DFT results

Within r²SCAN+U, FeAsO3 (Pnma, no. 62) is found to have a volumetric mass density of 5.44 g/cm³ and an energy relative to the most stable decomposition products of 130 meV per atom.
Within r2SCAN, Tl4ZrS4 (P-421c, no. 114) is found to have a volumetric mass density of 6.01 g/cm³, an energy relative to the most stable decomposition products of 83 meV per atom and an energy of cohesion of 3.74 eV per atom.
Within r2SCAN, ScZrAgGa (F-43m, no. 216) is found to have a volumetric mass density of 6.69 g/cm³, an energy relative to the most stable decomposition products of 121 meV per atom, an energy of cohesion of 4.24 eV per atom and an electronic DOS g(EF) of 0.41 per eV per atom.
In3SbSe3 (Pm) was studied in r²SCAN+rVV10, where its volumetric mass density equals 5.23 g/cm³, its energy relative to the most stable decomposition products equals 72 meV per atom and its energy of cohesion equals 3.18 eV per atom.
Within r2SCAN, Bi2CdO6 (P321, no. 150) is found to have a volumetric mass density of 8.31 g/cm³, an energy relative to the most stable decomposition products of 37 meV per atom and an energy of cohesion of 3.51 eV per atom.
Ti3C2Bi2 (R-3m, no. 166) was studied in r2SCAN, where its volumetric mass density equals 8.06 g/cm³, its energy of cohesion equals 5.52 eV per atom and its electronic DOS g(EF) equals 0.357 per eV per atom.
Within r²SCAN+rVV10, Mg2HfSn2Se8 (P212121, no. 19) is found to have a volumetric mass density of 5.45 g/cm³, an energy relative to the most stable decomposition products of 53 meV per atom and an energy of cohesion of 3.95 eV per atom.
Ta12Au6N5 (C2/m, no. 12) (spin polarization neglected) was studied in r2SCAN, where its volumetric mass density equals 16.62 g/cm³, its energy of cohesion equals 6.70 eV per atom and its electronic DOS g(EF) equals 0.433 per eV per atom.
LiTi5N6 (C2/m, no. 12) was studied in r2SCAN, where its volumetric mass density equals 4.92 g/cm³, its energy relative to the most stable decomposition products equals -19 meV per atom, its energy of cohesion equals 6.31 eV per atom and its electronic DOS g(EF) equals 0.32 per eV per atom.
Within r2SCAN, GaAlC2H6Te2 (P2) is found to have a volumetric mass density of 3.16 g/cm³, an energy relative to the most stable decomposition products of 26 meV per atom and an energy of cohesion of 3.64 eV per atom.
Within r2SCAN, Sc4Mg11Si (P-6m2) is found to have a volumetric mass density of 2.18 g/cm³, an energy relative to the most stable decomposition products of 120 meV per atom, an energy of cohesion of 2.51 eV per atom and an electronic DOS g(EF) of 0.53 per eV per atom.
As measured, Ba2CaTeO6 (Fm-3m) has a density of 6.04 g/cm³ (perovskite-type, X-ray density). Ba2CaTeO6 (Fm-3m) was studied in r2SCAN, where its volumetric mass density equals 6.01 g/cm³, its energy relative to the most stable decomposition products equals -93 meV per atom and its energy of cohesion equals 5.18 eV per atom.
Within r²SCAN+rVV10, NbVPt4 (Pmmm, no. 47) is found to have a volumetric mass density of 16.97 g/cm³, an energy relative to the most stable decomposition products of 28 meV per atom, an energy of cohesion of 6.71 eV per atom and an electronic DOS g(EF) of 0.49 per eV per atom.
delafossite silver aluminate (R-3m, no. 166) was studied in r2SCAN, where its volumetric mass density equals 6.29 g/cm³, its energy relative to the most stable decomposition products equals -59 meV per atom and its energy of cohesion equals 5.22 eV per atom.
pyrochlore Y2Mn2O7 was studied in r2SCAN, where its volumetric mass density equals 5.47 g/cm³, its energy relative to the most stable decomposition products equals -76 meV per atom and its energy of cohesion equals 6.09 eV per atom.
In the lab, RhBi4 (Ia-3d) shows a density of 11.24 g/cm³ (α, pycnometric). RhBi4 (Ia-3d, no. 230) was studied in r²SCAN+rVV10, where its volumetric mass density equals 11.06 g/cm³, its energy relative to the most stable decomposition products equals 5 meV per atom, its energy of cohesion equals 3.34 eV per atom and its electronic DOS g(EF) equals 0.27 per eV per atom.
Sc2ZrNi2CuSn3 (Imm2, no. 44) was studied in r2SCAN, where its volumetric mass density equals 6.84 g/cm³, its energy relative to the most stable decomposition products equals 13 meV per atom, its energy of cohesion equals 4.74 eV per atom and its electronic DOS g(EF) equals 0.48 per eV per atom.
RhPtSb2 (P-6m2, no. 187) was studied in r2SCAN, where its volumetric mass density equals 11.26 g/cm³, its energy relative to the most stable decomposition products equals 11 meV per atom, its energy of cohesion equals 4.52 eV per atom and its electronic DOS g(EF) equals 0.42 per eV per atom.
Within r²SCAN+rVV10, Bi3Se2S2 (R-3m, no. 166) (spin polarization neglected) is found to have a volumetric mass density of 7.27 g/cm³, an energy of cohesion of 3.05 eV per atom and an electronic DOS g(EF) of 0.335 per eV per atom.
Within r2SCAN, ScTiSi (P-62m, no. 189) is found to have a volumetric mass density of 3.73 g/cm³, an energy relative to the most stable decomposition products of 65 meV per atom, an energy of cohesion of 5.13 eV per atom and an electronic DOS g(EF) of 0.74 per eV per atom.
Mo6RhGa (Pm-3, no. 200) was studied in r2SCAN, where its volumetric mass density equals 10.26 g/cm³, its energy relative to the most stable decomposition products equals 104 meV per atom, its energy of cohesion equals 5.34 eV per atom and its electronic DOS g(EF) equals 0.90 per eV per atom.
Tl2TiO3 (Pnma, no. 62) was studied in r2SCAN, where its volumetric mass density equals 7.22 g/cm³, its energy relative to the most stable decomposition products equals -49 meV per atom and its energy of cohesion equals 4.97 eV per atom.
Within r2SCAN, Ba3Rh4Zn4 (I-43m, no. 217) is found to have a volumetric mass density of 7.36 g/cm³, an energy relative to the most stable decomposition products of -26 meV per atom, an energy of cohesion of 3.49 eV per atom and an electronic DOS g(EF) of 0.07 per eV per atom.
Zr2NiSi4SbTe (I4mm) was studied in r2SCAN, where its volumetric mass density equals 6.15 g/cm³, its energy relative to the most stable decomposition products equals 31 meV per atom, its energy of cohesion equals 5.01 eV per atom and its electronic DOS g(EF) equals 0.16 per eV per atom.
LiPt3Si6 (Immm, no. 71) was studied in r2SCAN, where its volumetric mass density equals 8.37 g/cm³, its energy relative to the most stable decomposition products equals 183 meV per atom, its energy of cohesion equals 5.02 eV per atom and its electronic DOS g(EF) equals 0.37 per eV per atom.
Within r2SCAN, LaPd2Ga2 (I4/mmm, no. 139) is found to have a volumetric mass density of 8.27 g/cm³, an energy relative to the most stable decomposition products of 35 meV per atom, an energy of cohesion of 4.40 eV per atom and an electronic DOS g(EF) of 0.71 per eV per atom.
BaSrScGaSnO3 (P4/nmm, no. 129) was studied in PBEsol, where its volumetric mass density equals 5.70 g/cm³, its energy relative to the most stable decomposition products equals 37 meV per atom and its electronic DOS g(EF) equals 0.07 per eV per atom.
Within r²SCAN+rVV10, Nb3Mo2In2B5 (Cmcm, no. 63) is found to have a volumetric mass density of 7.86 g/cm³, an energy relative to the most stable decomposition products of 27 meV per atom, an energy of cohesion of 6.35 eV per atom and an electronic DOS g(EF) of 0.34 per eV per atom.
When MgS (Fm-3m) is measured, the density is 2.66 g/cm³ (calculated from X-ray cell) and the cohesive energy is 4 eV per atom (from formation heats). Within r²SCAN+rVV10, wurtzite magnesium sulfide (P63mc, no. 186) is found to have a volumetric mass density of 2.08 g/cm³, an energy relative to the most stable decomposition products of 49 meV per atom and an energy of cohesion of 4.10 eV per atom.
ThPtIn (P-62m, no. 189) was studied in r2SCAN, where its volumetric mass density equals 12.88 g/cm³, its energy relative to the most stable decomposition products equals -56 meV per atom, its energy of cohesion equals 5.76 eV per atom and its electronic DOS g(EF) equals 0.41 per eV per atom.
Within r2SCAN, Ba9As2Se6 (C2/m, no. 12) is found to have a volumetric mass density of 4.77 g/cm³ and an energy of cohesion of 4.36 eV per atom.
Within r²SCAN+rVV10, ScGaTeO6 (P321, no. 150) is found to have a volumetric mass density of 5.67 g/cm³, an energy relative to the most stable decomposition products of 2 meV per atom and an energy of cohesion of 5.24 eV per atom.